Calculated properties

Q: What does r2SCAN with HSE06 band edges give for Zr vacancy in K2Zr(BO3)2 (R-3m)?
A: The number of unpaired electrons in the -2 charge state is 0.00, the number of unpaired electrons in the -3 charge state is 1 and the number of unpaired electrons in the -4 charge state is 0.00.

Task: estimate the r2SCAN meta-GGA result for the orthorhombic Mg6Pd (001) surface (Cmcm) (top layer Mg, then 2 Mg and, on the other side, top layer Mg2Pd, then Mg).
Answer: surface energy averaged over both terminations 0.94 J/m² and mean tensile surface stress averaged over in-plane directions 0.5 N/m

Q: What does DD-RSH-CAM give for Te vacancy in Mg2Cd3TeS4 (I-4m2)?
A: The (2+/0) level relative to the valence band maximum is 0.97 eV, the (2+/0) level's depth below the conduction band minimum is 1.34 eV, the (0/-) level relative to the valence band maximum is 1.65 eV, the (0/-) level's depth below the conduction band minimum is 0.65 eV, the (-/2-) level relative to the valence band maximum is 1.95 eV and the (-/2-) level's depth below the conduction band minimum is 0.36 eV.

Task: estimate the r2SCAN+rVV10 result for triclinic HoTe2O5Cl (P-1).
Answer: layer-to-layer distance in the crystal 9.78 Å and nearest atom-pair distance across the interlayer gap 3.35 Å

Task: estimate the r2SCAN+rVV10 with HSE06 band edges result for Li on Mg's site in MgSnAsP (I212121).
Answer: (0/-) level relative to the valence band maximum 0.04 eV and (0/-) level's depth below the conduction band minimum 1.67 eV

Task: estimate the HSE06 hybrid DFT result for a complex of a F-for-O substitution and a Si-site vacancy in alpha-quartz silicon(IV) oxide.
Answer: net magnetic moment of the defect with charge +1 0 μB, net magnetic moment of the defect with charge 0 1 μB, net magnetic moment of the defect with charge -1 0 μB and net magnetic moment of the defect with charge -2 1 μB

Q: What does r2SCAN meta-GGA give for the orthorhombic MgTa2N4 (130) surface (Cmcm) (top layer N, then Mg, from the bulk band edges)?
A: The EA is 4.1 eV.

Q: What does r2SCAN with HSE06 band edges give for a native Cu interstitial in trigonal CuScS2 (P3m1) (at the defect's most favorable μ limit)?
A: The formation energy at the VBM for charge state +1 is -0.38 eV and the formation energy at the VBM for charge state 0 is 1.48 eV.

Q: What does r2SCAN with HSE06 band edges give for a La-site vacancy in tetragonal BaLa2PtO5 (P4/mbm) (remark: further charges may be stable)?
A: The number of unpaired electrons in the -2 charge state is 1 and the number of unpaired electrons in the -3 charge state is 0.00.

Task: estimate the HSE06 hybrid DFT result for a complex of a B-for-Si substitution and H in an interstitial position in β-trisilicon tetranitride.
Answer: binding energy (positive means attraction) for EF at the VBM 0.39 eV, binding energy (positive means attraction) for EF at midgap 1.20 eV, binding energy (positive means attraction) for EF at the CBM -0.38 eV and binding energy (positive means attraction) for neutral pair from neutral constituents 4.35 eV

Task: estimate the r2SCAN+rVV10 result for the tetragonal RbSn2Br5 (101) surface (I4/mcm) (top layer half a layer of Br, then Br and Sn).
Answer: surface energy per unit area 0.2 J/m²

Q: What does r2SCAN+rVV10 with HSE06 band edges give for a Sb-for-Te substitution in cinnabar mercury(II) telluride?
A: The (+/-) level relative to the valence band maximum is 0.16 eV and the (+/-) level's depth below the conduction band minimum is 0.79 eV.

Q: What does r2SCAN with HSE06 band edges give for a N-for-O substitution in CaC2-type barium dioxide?
A: The FWHM at 300 K of the luminescence from hole capture by a centre of charge -1 is 0.76 eV.

Task: estimate the r2SCAN meta-GGA result for the orthorhombic barium nitridoborate (011) surface (P2_12_12_1) (top layer Ba, then N).
Answer: surface energy per unit area 0.7 J/m²

Q: What does r2SCAN meta-GGA give for the (10-11) surface of Pt3In2 (P63/mmc) (ending in PtIn over Pt3In2)?
A: The vertical relaxation of surface indium (negative towards the centre of the slab) is -0.11 Å and the vertical relaxation of surface platinum (negative towards the centre of the slab) is -0.28 Å.

Task: estimate the r2SCAN meta-GGA result for a random solid solution of GdAl0.75Ga0.25O3 (Pnma).
Answer: ⟨dNN(Al–O)⟩ 1.91 Å and ⟨dNN(Ga–O)⟩ 1.97 Å